DFT results

Formula & Symmetry & Functional & Number of 6p electrons per bismuth atom in filled states & DOS-weighted average of E − E$_{F}$ over occupied Bi 6p states [eV] \\
\hline
Pd-Au-Bi compound Pd$_{15}$AuBi$_{4}$ & P4/mmm & r2SCAN & 2.9 & -4.70 \\